Calculated properties

With r²SCAN with HSE06 band edges, we obtain for a Ge antisite on the Sc site (Ge_Sc) in tetragonal ScGeSbO6 in P42nm (under the most favorable growth conditions for the defect) (remark: further charges may be stable) an E_f(q = +1, EF = E_VBM) of -2.47 eV.